Relaxed structures from a DFT study of randomly placed Al vacancies in Al2Sc (Fd-3m); 5.9 per 100 lattice sites, or 9% of the Al sites

They can include metastable forms, forms that only their symmetry keeps from distorting, and reference structures, such as a clean host or a free molecule. Many lattices were held, and may come from another functional. Learned potentials proposed many of the starting structures, and made any amorphous part.

A periodic cell (124 Al and 68 Sc atoms), relaxed in PBEsol with the lattice free:
192
Lattice="3.8057 -11.2224 7.4997 -11.2545 -7.4585 -3.7963 7.4362 -7.4893 -14.9234" pbc="T T T"
Sc -1.994 -13.059 -16.887
Al -2.791 -15.814 -16.004
Al -4.781 -13.977 -15.916
Sc 3.77 -11.235 -14.964
Sc -0.004 -14.997 -14.915
Al -1.01 -19.585 -14.064
Al -2.849 -14.014 -14.062
Al -0.888 -12.222 -14.14
Al 0.947 -10.387 -14.112
Al 0.901 -17.757 -14.024
Sc -1.907 -16.814 -13.112
Sc -5.667 -13.081 -13.125
Sc 5.597 -9.354 -13.075
Sc 1.893 -13.128 -13.045
Al -0.962 -21.491 -12.184
Al -2.845 -19.633 -12.16
Al 0.958 -15.881 -12.175
Al -0.955 -14.027 -12.176
Al 4.656 -12.199 -12.171
Al -2.81 -12.116 -12.22
Al 2.791 -17.785 -12.149
Al 6.545 -14.047 -12.142
Al 2.785 -10.311 -12.15
Al 0.796 -8.518 -12.101
Sc 0.002 -11.283 -11.271
Sc -0.028 -18.682 -11.205
Sc 3.749 -14.994 -11.203
Sc -3.772 -14.941 -11.232
Sc 7.465 -11.227 -11.187
Sc 3.69 -7.486 -11.208
Al -2.746 -10.159 -10.376
Al -0.942 -23.38 -10.348
Al 0.924 -21.516 -10.314
Al 2.792 -19.655 -10.283
Al -2.832 -17.761 -10.285
Al 4.682 -17.826 -10.295
Al -0.954 -15.892 -10.297
Al 6.539 -15.924 -10.262
Al 0.938 -14.039 -10.263
Al 8.405 -14.034 -10.258
Al 2.815 -12.182 -10.262
Al -4.648 -12.091 -10.286
Al 4.674 -10.302 -10.267
Al 6.561 -8.446 -10.285
Sc -1.847 -20.554 -9.374
Sc 5.634 -20.563 -9.369
Sc -1.87 -13.061 -9.372
Sc -5.576 -9.314 -9.405
Sc 9.378 -16.853 -9.346
Sc 1.864 -16.844 -9.332
Sc 5.609 -13.124 -9.305
Sc 1.919 -9.37 -9.318
Al 2.898 -21.606 -8.479
Al 8.439 -19.673 -8.456
Al -0.88 -10.168 -8.52
Al -8.389 -10.009 -8.451
Al -2.742 -8.314 -8.467
Al 0.942 -19.681 -8.391
Al -0.944 -17.762 -8.419
Al 6.551 -17.807 -8.398
Al -2.824 -15.876 -8.423
Al 4.668 -15.94 -8.384
Al -4.705 -13.99 -8.42
Al 0.944 -12.149 -8.402
Al -6.521 -11.978 -8.385
Al 4.678 -8.4 -8.386
Al 2.776 -6.509 -8.412
Al 2.83 -14.037 -8.338
Al 6.521 -10.326 -8.344
Sc -0.027 -22.443 -7.504
Sc 3.734 -18.758 -7.468
Sc -0.009 -14.955 -7.473
Sc 7.503 -15.009 -7.509
Sc -3.699 -11.198 -7.511
Sc 3.71 -3.76 -7.468
Sc -3.761 -18.644 -7.434
Sc 3.742 -11.233 -7.44
Sc 0.016 -7.469 -7.397
Al -2.934 -21.469 -6.622
Al -0.964 -12.097 -6.585
Al -4.705 -8.434 -6.569
Al 6.548 -19.661 -6.506
Al -1.003 -19.618 -6.533
Al 0.918 -17.788 -6.529
Al 8.42 -17.791 -6.525
Al 2.822 -15.961 -6.466
Al -4.676 -15.908 -6.526
Al -2.821 -13.996 -6.55
Al 0.935 -10.259 -6.532
Al 2.808 -8.388 -6.501
Al 4.674 -6.485 -6.495
Al -2.814 -6.367 -6.517
Al 4.763 -14.12 -6.412
Al 6.603 -12.265 -6.404
Sc 1.846 -20.601 -5.672
Sc -9.399 -9.27 -5.651
Sc 5.587 -16.93 -5.591
Sc -1.896 -16.803 -5.603
Sc -5.602 -13.128 -5.62
Sc 1.875 -13.104 -5.573
Sc 5.615 -9.361 -5.559
Sc -1.891 -9.286 -5.623
Sc 1.924 -5.541 -5.561
Al -4.787 -10.335 -4.778
Al -0.965 -21.519 -4.718
Al -6.573 -15.881 -4.705
Al 0.893 -15.917 -4.652
Al 8.318 -15.825 -4.696
Al -0.947 -13.999 -4.689
Al -2.803 -12.097 -4.67
Al 2.819 -10.31 -4.657
Al -0.966 -6.289 -4.704
Al -2.898 -19.659 -4.601
Al -4.757 -17.838 -4.592
Al 4.755 -12.269 -4.572
Al -6.653 -8.479 -4.642
Al 0.877 -8.365 -4.647
Al 2.726 -17.895 -4.546
Sc -0.096 -18.67 -3.764
Sc -0.011 -11.187 -3.759
Sc -3.797 -7.496 -3.778
Sc -3.756 -14.958 -3.716
Sc -7.488 -11.258 -3.749
Sc 3.759 -7.455 -3.714
Sc 0.141 -3.682 -3.661
Sc 3.65 -15.032 -3.648
Al -1.04 -15.88 -2.783
Al 6.427 -15.858 -2.833
Al -6.525 -14.037 -2.799
Al 0.901 -14.023 -2.796
Al -4.664 -12.174 -2.797
Al 2.808 -12.198 -2.757
Al 4.672 -10.295 -2.777
Al -2.884 -10.173 -2.783
Al -1.037 -8.284 -2.764
Al 0.983 -6.476 -2.815
Al -4.754 -4.683 -2.794
Al 2.911 -4.523 -2.771
Al 4.573 -17.883 -2.682
Al -2.911 -17.807 -2.707
Al -6.662 -6.565 -2.734
Sc -5.634 -16.771 -1.938
Sc -1.881 -13.027 -1.938
Sc -5.62 -9.365 -1.915
Sc 1.843 -9.311 -1.875
Sc -1.833 -5.54 -1.887
Sc 1.794 -16.775 -1.843
Sc 5.557 -13.101 -1.774
Al -8.384 -10.185 -1.055
Al -6.555 -12.136 -0.966
Al 0.869 -12.106 -0.974
Al -4.662 -6.535 -0.957
Al -0.915 -2.787 -0.972
Al -0.915 -17.745 -0.916
Al -1.041 -10.161 -0.911
Al 2.852 -6.514 -0.93
Al 0.988 -4.636 -0.931
Al 4.62 -15.901 -0.757
Al 2.733 -14.096 -0.793
Al -4.663 -14.045 -0.76
Al -2.865 -15.859 -0.726
Sc -7.515 -14.939 -0.069
Sc -0.102 -14.91 -0.095
Sc 3.634 -11.194 -0.069
Sc -3.775 -11.255 -0.007
Sc 0.082 -7.436 0.011
Sc -3.606 -18.621 0.108
Al -6.406 -17.746 0.774
Al -4.551 -8.47 0.816
Al -2.707 -6.627 0.818
Al -1.017 -12.213 0.875
Al 0.9 -10.301 0.937
Al 2.816 -8.418 0.932
Al -0.87 -4.638 0.937
Al 1.03 -2.7 0.885
Al 4.719 -13.857 1.057
Sc 1.832 -13.066 1.837
Sc -5.703 -12.992 1.871
Sc -1.825 -9.388 1.912
Sc 1.898 -5.588 1.874
Sc -1.754 -16.944 1.95
Al -6.459 -15.857 2.634
Al -0.898 -14.147 2.7
Al -2.82 -12.284 2.712
Al 2.919 -10.367 2.736
Al -4.634 -17.746 2.788
Al 0.995 -8.453 2.817
Sc -3.708 -14.979 3.67
Sc 0.065 -11.257 3.723
Al 1.032 -14.121 4.54
Al 2.958 -12.174 4.592
Sc 3.745 -11.193 7.441

A periodic cell (124 Al and 68 Sc atoms), relaxed in PBEsol with the lattice free:
192
Lattice="7.4053 -11.2072 3.6454 -15.0381 -3.8201 3.8476 0.0859 -7.5343 -14.9409" pbc="T T T"
Sc -1.785 -9.413 -13.036
Al 1.033 -8.408 -12.161
Al -2.615 -12.313 -12.119
Al -4.57 -10.392 -12.122
Al -0.741 -6.475 -12.081
Sc 0.084 -11.182 -11.252
Sc 3.677 -15.023 -11.247
Sc -7.459 -11.296 -11.159
Sc -3.662 -7.532 -11.177
Al -0.995 -15.865 -10.401
Al 0.849 -14.004 -10.42
Al 4.729 -17.829 -10.308
Al -6.54 -14.147 -10.28
Al -12.202 -12.179 -10.307
Al -4.627 -12.23 -10.257
Al 2.823 -12.171 -10.34
Al -10.359 -10.3 -10.315
Al -2.716 -10.324 -10.283
Al -8.392 -8.462 -10.231
Al -0.788 -8.353 -10.229
Sc -5.581 -16.922 -9.364
Sc 1.87 -16.888 -9.385
Sc 1.923 -9.417 -9.354
Sc -9.347 -13.197 -9.303
Sc -1.866 -13.121 -9.302
Sc -5.594 -9.414 -9.31
Sc -1.858 -5.635 -9.315
Al -0.926 -17.781 -8.485
Al 4.674 -15.918 -8.485
Al 2.768 -14.075 -8.497
Al -6.577 -19.791 -8.413
Al 0.943 -19.682 -8.444
Al -2.813 -15.949 -8.422
Al -12.161 -14.142 -8.448
Al -4.679 -14.091 -8.383
Al -6.554 -12.234 -8.391
Al 0.945 -12.186 -8.446
Al -8.454 -10.379 -8.405
Al -0.906 -10.313 -8.401
Al -10.288 -8.482 -8.351
Al -2.783 -8.471 -8.406
Al -4.654 -6.602 -8.37
Al -10.237 -16.077 -8.303
Sc -7.563 -22.504 -7.453
Sc -3.775 -18.703 -7.484
Sc -0.008 -14.999 -7.498
Sc -11.198 -11.329 -7.459
Sc -3.748 -11.288 -7.461
Sc 3.757 -11.234 -7.507
Sc -7.487 -14.994 -7.423
Sc -7.475 -7.545 -7.408
Sc 0 -7.545 -7.415
Al -8.543 -19.633 -6.623
Al -6.693 -17.787 -6.646
Al 0.881 -17.772 -6.551
Al 2.784 -15.928 -6.589
Al 4.668 -14.044 -6.598
Al 2.823 -8.443 -6.555
Al -4.713 -15.957 -6.522
Al -10.334 -14.116 -6.495
Al -2.783 -14.108 -6.494
Al -8.447 -12.237 -6.497
Al -0.935 -12.202 -6.535
Al -6.582 -10.358 -6.517
Al 0.957 -10.323 -6.53
Al -12.261 -8.584 -6.505
Al -4.684 -8.499 -6.522
Al -2.792 -6.614 -6.525
Al -0.91 -4.732 -6.523
Sc 1.88 -13.107 -5.692
Sc -5.684 -20.608 -5.643
Sc -1.907 -16.88 -5.609
Sc -5.642 -13.162 -5.569
Sc -1.878 -9.412 -5.605
Sc -9.44 -16.893 -5.507
Sc -9.398 -9.446 -5.549
Sc -5.594 -5.744 -5.516
Al -4.785 -17.855 -4.698
Al 6.562 -14.028 -4.693
Al -2.828 -12.227 -4.653
Al 4.665 -12.185 -4.698
Al -12.296 -10.446 -4.67
Al -4.714 -10.381 -4.658
Al -0.94 -6.606 -4.651
Al -6.604 -15.959 -4.641
Al 0.95 -15.862 -4.604
Al -8.467 -14.1 -4.609
Al -0.864 -14.015 -4.569
Al -10.341 -12.243 -4.604
Al 2.846 -10.294 -4.643
Al -14.084 -8.555 -4.589
Al -6.578 -8.512 -4.615
Al 0.958 -8.428 -4.635
Al -8.404 -6.618 -4.558
Al -2.823 -4.758 -4.633
Sc 3.745 -15.027 -3.814
Sc -0.033 -11.217 -3.762
Sc -3.743 -7.588 -3.773
Sc -7.582 -18.715 -3.744
Sc -3.786 -15.038 -3.704
Sc -7.532 -11.308 -3.676
Sc -11.252 -7.595 -3.68
Sc -0.11 -3.865 -3.711
Al 2.698 -12.292 -2.88
Al -2.89 -17.84 -2.804
Al -0.941 -15.897 -2.753
Al -4.726 -12.25 -2.762
Al -2.855 -10.346 -2.802
Al -0.966 -8.476 -2.805
Al -8.484 -15.975 -2.733
Al -6.624 -14.084 -2.712
Al -10.359 -10.373 -2.72
Al 4.751 -10.387 -2.725
Al -8.469 -8.519 -2.708
Al 0.88 -6.508 -2.704
Al -4.653 -4.826 -2.684
Al -2.768 -2.906 -2.719
Al -6.484 -6.697 -2.646
Al -14.026 -6.665 -2.495
Sc 5.485 -13.234 -1.932
Sc -5.67 -9.474 -1.887
Sc 1.857 -9.388 -1.894
Sc -1.937 -5.752 -1.877
Sc -5.703 -16.926 -1.812
Sc -9.412 -13.187 -1.768
Sc -1.979 -13.142 -1.848
Sc -13.198 -9.493 -1.766
Sc -9.325 -5.676 -1.795
Al 0.822 -12.298 -1.057
Al 2.668 -14.15 -0.992
Al -2.954 -8.398 -0.973
Al -2.922 -16.005 -0.883
Al -1.016 -10.32 -0.938
Al -10.472 -8.448 -0.872
Al 2.797 -6.479 -0.931
Al -4.777 -14.138 -0.845
Al -6.576 -12.154 -0.788
Al -6.472 -4.829 -0.812
Al -8.477 -10.332 -0.728
Sc -0.061 -7.566 -0.053
Sc -7.543 -15.062 0.044
Sc -0.086 -15.043 0.034
Sc -3.765 -11.285 -0.017
Sc 3.662 -11.285 -0.034
Sc -11.303 -11.289 0.099
Sc -7.664 -7.53 0.079
Sc -3.753 -3.755 0.066
Al 6.537 -12.185 0.705
Al 0.855 -2.785 0.696
Al -4.872 -8.447 0.839
Al -0.892 -4.75 0.805
Al -2.861 -14.099 0.939
Al -0.99 -12.214 0.901
Al 0.9 -10.358 0.86
Al 2.754 -8.428 0.883
Al -2.884 -6.611 0.945
Al -10.444 -6.527 0.892
Al -12.365 -8.381 1.024
Al -8.431 -4.734 1.016
Al -6.538 -2.849 0.996
Al -8.406 -12.275 1.116
Al -4.79 -16.034 1.178
Sc 1.821 -13.15 1.822
Sc -1.977 -9.443 1.823
Sc 5.547 -9.449 1.811
Sc -13.115 -5.567 1.832
Sc 1.903 -5.587 1.809
Sc -5.576 -13.165 1.909
Sc -9.538 -9.416 1.997
Sc -5.673 -5.652 1.953
Al 4.728 -12.233 2.741
Al -4.835 -10.379 2.705
Al -6.709 -8.552 2.742
Al 0.803 -8.387 2.718
Al -0.954 -14.093 2.766
Al -2.857 -12.19 2.798
Al 2.752 -10.311 2.752
Al -10.418 -4.62 2.804
Al -10.35 -12.284 2.906
Al -8.586 -6.621 2.869
Sc -3.705 -14.901 3.712
Sc -0.06 -11.232 3.689
Sc -3.877 -7.522 3.722
Sc -7.553 -11.303 3.791
Sc -11.315 -7.464 3.766
Al -6.675 -14.112 4.518
Al 2.758 -12.174 4.614
Al -2.928 -10.282 4.616
Al -4.73 -12.271 4.741
Al -10.299 -10.441 4.846
Al -8.474 -8.548 4.796
Sc -1.897 -13.077 5.561

A periodic cell (124 Al and 68 Sc atoms), relaxed in PBEsol with the lattice free:
192
Lattice="0.0582 14.9765 0.0349 3.6875 -3.7645 -14.9548 -14.9956 -3.8111 -3.7885" pbc="T T T"
Al -10.208 -2.811 -17.898
Al -10.302 4.577 -17.781
Al -8.319 6.381 -17.838
Sc -9.353 -5.71 -16.883
Sc -5.553 -1.989 -16.835
Sc -9.42 1.82 -16.795
Sc -5.655 5.471 -16.78
Al -8.335 -2.846 -16.066
Al -0.87 -2.728 -16.003
Al -10.222 -0.981 -16.024
Al -2.726 -0.908 -15.976
Al -2.892 6.633 -15.968
Al -6.473 -4.887 -15.895
Al -4.701 0.88 -15.895
Al -6.604 2.706 -15.868
Al -8.471 4.555 -15.855
Al -1.016 4.685 -15.863
Al -10.268 6.476 -15.934
Sc -11.186 -3.842 -15.048
Sc -3.734 -3.719 -14.96
Sc -7.477 -0.087 -14.979
Sc -11.275 3.665 -14.969
Sc -0.017 7.464 -14.965
Sc 0.016 0.01 -14.852
Sc -3.794 3.735 -14.916
Sc -7.537 7.387 -14.948
Al -8.456 -4.722 -14.113
Al -6.566 -2.866 -14.073
Al -12.245 -1.13 -14.15
Al -4.677 -0.982 -14.052
Al -2.907 8.471 -14.112
Al 0.927 -2.79 -14.014
Al 2.866 -0.926 -14.023
Al -10.288 0.789 -13.967
Al -2.797 0.898 -13.976
Al -1.002 2.823 -13.951
Al -6.59 4.623 -13.996
Al 0.906 4.667 -14.008
Al -12.184 6.462 -14.046
Al 2.798 6.525 -14
Al -4.738 6.571 -14.048
Al -10.283 8.355 -14.034
Al -0.93 10.32 -14.039
Al -8.413 2.64 -13.913
Sc -9.42 -1.985 -13.137
Sc -1.872 -1.886 -13.1
Sc -5.603 1.823 -13.149
Sc 1.914 1.887 -13.143
Sc -9.396 5.543 -13.082
Sc -1.908 5.614 -13.08
Sc 1.876 9.338 -13.066
Sc -5.631 9.339 -13.011
Al -10.319 -4.695 -12.186
Al -12.251 -2.912 -12.235
Al -4.749 -2.792 -12.15
Al 2.8 -2.818 -12.165
Al -6.717 -0.893 -12.199
Al -12.177 4.562 -12.19
Al -0.983 8.397 -12.182
Al 1.002 -0.855 -12.075
Al -10.256 2.682 -12.093
Al -4.741 4.623 -12.091
Al 2.823 4.667 -12.113
Al -6.607 6.506 -12.102
Al 0.909 6.529 -12.135
Al -8.423 8.401 -12.148
Al -2.805 10.293 -12.146
Al -0.869 0.974 -12.049
Al -2.916 2.744 -12.037
Sc -7.525 -3.743 -11.287
Sc -11.31 -0.095 -11.261
Sc -11.247 7.432 -11.29
Sc -3.742 -0.063 -11.248
Sc -7.564 3.8 -11.204
Sc -0.06 3.776 -11.216
Sc -3.77 7.472 -11.203
Sc 0.023 11.221 -11.189
Al -12.201 -4.777 -10.354
Al -6.611 1.044 -10.419
Al -2.798 -2.794 -10.317
Al -12.204 2.716 -10.312
Al -1.016 6.515 -10.284
Al -6.559 8.419 -10.254
Al 0.907 8.399 -10.271
Al -4.676 10.298 -10.253
Al -10.326 -2.807 -10.187
Al -8.506 -0.912 -10.169
Al -0.849 -0.89 -10.22
Al -2.955 4.599 -10.185
Al -10.397 4.717 -10.2
Al -8.545 6.592 -10.188
Sc -13.187 -1.997 -9.428
Sc -5.63 -1.828 -9.401
Sc -13.155 5.508 -9.398
Sc -9.358 9.364 -9.376
Sc 1.865 -1.936 -9.347
Sc -9.377 1.912 -9.323
Sc -1.905 1.858 -9.305
Sc 1.861 5.57 -9.342
Sc -5.681 5.672 -9.295
Sc -1.886 9.342 -9.303
Al -4.677 1.027 -8.561
Al -12.16 0.797 -8.489
Al 0.849 2.692 -8.516
Al -6.542 2.89 -8.512
Al -12.04 8.22 -8.482
Al -2.817 -0.933 -8.442
Al -0.979 4.658 -8.396
Al 0.901 10.235 -8.352
Al -6.655 10.354 -8.424
Al -8.552 4.745 -8.346
Al -2.823 6.582 -8.331
Al -4.69 8.466 -8.315
Al -0.943 12.109 -8.331
Sc -11.354 -3.933 -7.558
Sc -7.413 0.083 -7.509
Sc -11.301 3.576 -7.464
Sc -0.007 7.443 -7.502
Sc -3.765 11.235 -7.517
Sc -0.035 -0.047 -7.427
Sc -3.772 3.755 -7.39
Sc -7.477 7.513 -7.448
Al -6.655 -2.764 -6.668
Al -12.059 -1.12 -6.716
Al -10.244 0.772 -6.664
Al -14.139 4.619 -6.667
Al -14.017 -2.919 -6.59
Al -4.707 -0.926 -6.629
Al -2.834 0.918 -6.556
Al 0.942 4.61 -6.583
Al -12.054 6.363 -6.606
Al -8.453 2.774 -6.54
Al -0.991 2.797 -6.509
Al -6.597 4.667 -6.525
Al -4.694 6.512 -6.468
Al -10.293 8.335 -6.537
Al -8.542 10.369 -6.543
Al 0.979 12.127 -6.519
Al -2.806 8.445 -6.276
Al -0.959 10.235 -6.302
Sc -13.132 1.742 -5.736
Sc -5.637 1.843 -5.687
Sc -9.303 -1.883 -5.608
Sc -1.861 -1.885 -5.636
Sc -9.367 5.548 -5.557
Sc -1.911 5.558 -5.597
Sc -13.092 9.253 -5.606
Sc -5.667 9.318 -5.605
Al -12.009 -2.982 -4.76
Al -13.936 -1.039 -4.753
Al -4.566 12.065 -4.771
Al -6.488 -0.98 -4.699
Al 0.96 -1.002 -4.67
Al -8.406 0.853 -4.678
Al -0.938 0.901 -4.671
Al -13.994 6.462 -4.728
Al -6.624 6.549 -4.669
Al 0.868 6.536 -4.706
Al -10.399 2.625 -4.636
Al -2.908 2.711 -4.571
Al -12.262 4.463 -4.645
Al -4.778 4.556 -4.558
Al -8.516 8.509 -4.64
Sc -11.163 -0.177 -3.829
Sc -3.692 -0.098 -3.794
Sc -0.002 3.709 -3.755
Sc -7.325 11.212 -3.799
Sc -7.576 3.72 -3.75
Sc -11.244 7.318 -3.728
Sc -3.871 7.325 -3.657
Sc -14.885 11.146 -3.747
Sc 0.165 11.284 -3.678
Al -6.426 0.998 -2.88
Al -1.041 6.577 -2.91
Al -4.57 10.205 -2.907
Al -2.693 12.055 -2.896
Al -0.918 -0.969 -2.809
Al -10.386 4.51 -2.774
Al -8.479 6.498 -2.815
Al -6.583 8.408 -2.783
Al -10.065 11.972 -2.812
Al -8.292 -1.044 -2.749
Al -2.909 4.545 -2.715
Sc -1.765 1.829 -1.859
Sc -5.461 13.125 -1.895
Sc -5.663 5.651 -1.808
Sc -1.863 9.346 -1.828
Al -0.878 4.686 -0.982
Al -2.819 6.53 -0.915
Al -0.877 12.139 -0.919
Al -2.732 14.008 -0.937
Sc -0.04 7.507 -0.041
